compound & case & functional & remark & result \\
\hline
O vacancy with added N near the interface of SiO2 on Si0.5Ge0.5(001) strained to Si & 0.3 Å into the Si0.5Ge0.5 from interface 1 & HSE06 & one site in one model & net spin moment, q = -1 0.00 Bohr magnetons; N–Si bond length, the shortest bond of the N atom, in charge state -1 1.63 Å; Q(N) from IAO analysis, charge state -1 -1.15 e \\
SiO$_{2}$ on (001) silicon & Si dangling bond (backed by three Si, a model of the Pb1 centre) with B in place of the Si near the interface, 0.7 Å into the Si from interface 2 & HSE06 & one site in one model & net spin moment, q = 0 0.00 Bohr magnetons; B–Si bond length, the shortest bond of the B atom, in charge state 0 2.028 Å; Q(B) from IAO analysis, charge state 0 -0.50 e \\
V_O + V_O (adjacent, same plane) in freestanding 1L SnO & - & HSE06 & such sites, shapes and spins missed their lab check & net spin magnetic moment (q = +2) 0.0 Bohr magnetons; net spin magnetic moment (q = +1) 1 Bohr magnetons; net spin magnetic moment (q = 0) 0.0 Bohr magnetons; net spin magnetic moment (q = -1) 1 Bohr magnetons; net spin magnetic moment (q = -2) 0.0 Bohr magnetons \\
extra O atom at an interstitial site near the SiO$_{2}$/Si$_{3}$N$_{4}$ interface & 3.2 Å into the amorphous Si3N4 from interface 1, bonded to 2 Si at charge 0, bonded to 2 Si at charge -2 & HSE06 & one site in one model & net spin moment, q = -1 1 Bohr magnetons; O–Si bond length, the shortest bond of the O atom, in charge state -1 1.619 Å; Q(O) from IAO analysis, charge state -1 -0.88 e; maximum Hirshfeld spin moment on a single atom (N), charge state -1 0.72 Bohr magnetons \\
O interstitial near the amorphous Al$_{2}$O$_{3}$/amorphous InGa$_{3}$Zn$_{2}$O$_{8}$ interface & 2.9 Å into the amorphous Al2O3 from interface 2, bonded to 4 Al at charge +2, bonded to 3 Al at charge -2 & HSE06 & one site in one model & net spin moment, q = -1 1 Bohr magnetons; O–Al bond length, the shortest bond of the O atom, in charge state -1 1.762 Å; Q(O) from IAO analysis, charge state -1 -0.62 e; maximum Hirshfeld spin moment on a single atom (O), charge state -1 0.58 Bohr magnetons \\
oxygen vacancy with incorporated hydrogen near the interface between amorphous Al$_{2}$O$_{3}$ and the amorphous InGaZnO$_{4}$ beneath it & 2.4 Å into the amorphous InGaZnO4 from interface 1 & HSE06 & one site in one model; the passivant doesn't stay bonded at the defect & net spin moment, q = +3 0.00 Bohr magnetons; H–O bond length, the shortest bond of the H atom, in charge state +3 1.002 Å; Q(H) from IAO analysis, charge state +3 0.39 e \\
a C vacancy near the interface of SiO2 on 4H-SiC(11-20) & 6.8 Å into the 4H-SiC from interface 2, at a site bonded to 4 Si & HSE06 & one site in one model & net spin moment, q = +1 1 Bohr magnetons; closest Si–Si distance across the vacancy at charge +1 3.01 Å; maximum Hirshfeld spin moment on a single atom (Si), charge state +1 0.15 Bohr magnetons \\
Sn substituting for Zn, with H added, near the a-Al$_{2}$O$_{3}$/a-InGaZn$_{4}$O$_{7}$ interface & 2.3 Å into the amorphous InGaZn4O7 from interface 1 & HSE06 & one site in one model & net spin moment, q = +1 0.00 Bohr magnetons \\
(Hf_WV_S) pair in suspended monolayer 2H-WS$_{2}$ & - & HSE06 & the spin is unsure; such sites, shapes and spins missed their lab check & net spin magnetic moment (q = +1) 3 Bohr magnetons; net spin magnetic moment (q = 0) 2 Bohr magnetons \\
an O vacancy with added 2 H near the interface of amorphous Al2O3 on amorphous In3GaZn2O8 & 0.4 Å into the amorphous Al2O3 from interface 1 & HSE06 & one site in one model; the passivant doesn't stay bonded at the defect & net spin moment, q = +3 1 Bohr magnetons; maximum Hirshfeld spin moment on a single atom (H), charge state +3 0.64 Bohr magnetons \\
interstitial H near the Si$_{3}$N$_{4}$/Si(001) interface & 4.3 Å into the amorphous Si3N4 from interface 2, bonded to 1 N at charge +1, bonded to 1 Si at charge -1 & HSE06 & one site in one model & net spin moment, q = +1 0.00 Bohr magnetons; H–N bond length, the shortest bond of the H atom, in charge state +1 1.013 Å; Q(H) from IAO analysis, charge state +1 0.31 e \\
Re_W in free-standing monolayer 2H-WTe$_{2}$ & - & HSE06 & such sites, shapes and spins missed their lab check & net spin magnetic moment (q = -1) 0.0 Bohr magnetons; distance from Re to the nearest Te atom, charge state q = -1 2.61 Å; Bader net charge on rhenium in charge state -1 0.13 e \\
C-for-Se substitution in a freestanding monolayer of InSe & - & HSE06 & such sites, shapes and spins missed their lab check & net spin magnetic moment (q = +2) 0.0 Bohr magnetons; distance from C to the nearest In atom, charge state q = +2 2.16 Å; Bader net charge on carbon in charge state +2 -1.37 e; net spin magnetic moment (q = +1) 1 Bohr magnetons; distance from C to the nearest In atom, charge state q = +1 2.14 Å; Bader net charge on carbon in charge state +1 -1.36 e \\
vanadium on Hf's site beside a vacancy of S in free-standing monolayer 1T-HfS2 & - & HSE06 & such sites, shapes and spins missed their lab check & net spin magnetic moment (q = 0) 3 Bohr magnetons; distance from V to the nearest S atom, charge state q = 0 2.42 Å; Bader net charge on vanadium in charge state 0 1.34 e \\
Al substituting for Ga, with H added, near the a-HfO$_{2}$/a-InGa$_{3}$Zn$_{2}$O$_{8}$ interface & 1.1 Å into the amorphous InGa3Zn2O8 from interface 1 & HSE06 & one site in one model & net spin moment, q = +1 0.00 Bohr magnetons \\
one H2 molecule on free-standing pristine monolayer 1H-TaS2 & in its physisorption well & rev-vdW-DF2 & the molecule can also react with the sheet & total spin moment M$_{s}$ 0.00 Bohr magnetons \\
Ga on Mo's site in free-standing monolayer 2H-MoS2 & - & HSE06 & the spin is unsure; such sites, shapes and spins missed their lab check & net spin magnetic moment (q = +1) 2 Bohr magnetons; net spin magnetic moment (q = 0) 3 Bohr magnetons; net spin magnetic moment (q = -1) 2 Bohr magnetons \\
O vacancy with added 2 H near the interface of HfO2 on Si(001) & 0.3 Å into the amorphous HfO2 from interface 1, the upper (001) face of Si against HfO2 & HSE06 & one site in one model & net spin moment, q = 0 0.00 Bohr magnetons \\
Cl substitutional at the S site of freestanding single-layer 1T-PtS$_{2}$ & - & HSE06 & such sites, shapes and spins missed their lab check & net spin magnetic moment (q = +1) 0.0 Bohr magnetons; distance from Cl to the nearest Pt atom, charge state q = +1 2.50 Å; Bader net charge on chlorine in charge state +1 -0.34 e; net spin magnetic moment (q = 0) 1 Bohr magnetons; distance from Cl to the nearest Pt atom, charge state q = 0 2.45 Å; Bader net charge on chlorine in charge state 0 -0.38 e \\
vacancy of B beside an adatom of H in free-standing monolayer h-BN & - & HSE06 & may be a broken-symmetry spin state; such sites, shapes and spins missed their lab check & net spin magnetic moment (q = 0) 0.0 Bohr magnetons \\
an O vacancy near the interface of Al2O3 on 4H-SiC(0001) & 3.1 Å into the amorphous Al2O3 from interface 2, the C face, (000-1), of 4H-SiC against Al2O3, at a site bonded to 3 Al & HSE06 & one site in one model & net spin moment, q = +1 1 Bohr magnetons; closest Al–Al distance across the vacancy at charge +1 3.01 Å; maximum Hirshfeld spin moment on a single atom (Al), charge state +1 0.40 Bohr magnetons \\
single Ti atom adsorbed on a suspended 2H-WSe$_{2}$ monolayer & - & HSE06 & the same atoms are lower as another defect; such sites, shapes and spins missed their lab check & net spin magnetic moment (q = +2) 2 Bohr magnetons; distance from Ti to the nearest Se atom, charge state q = +2 2.54 Å; h_Ti above the outer atomic plane (q = +2) 1.59 Å; Bader net charge on titanium in charge state +2 1.35 e; net spin magnetic moment (q = +1) 3 Bohr magnetons; distance from Ti to the nearest Se atom, charge state q = +1 2.62 Å \\
O vacancy in the interfacial region of orthorhombic Hf$_{0.5}$Zr$_{0.5}$O$_{2}$(100) on amorphous SiO$_{2}$ & 0.3 Å into the orthorhombic Hf0.5Zr0.5O2 from interface 1, at a site bonded to 1 Hf + 1 Si + 1 Zr & HSE06 & one site in one model & net spin moment, q = 0 0.00 Bohr magnetons; shortest distance between neighbouring atoms across the vacancy, Si-Zr, charge state 0 2.86 Å \\
O vacancy with 2 added H atoms near the amorphous HfO$_{2}$/amorphous In$_{3}$GaZn$_{2}$O$_{8}$ interface & 2.9 Å into the amorphous In3GaZn2O8 from interface 1 & HSE06 & one site in one model & net spin moment, q = +2 0.00 Bohr magnetons \\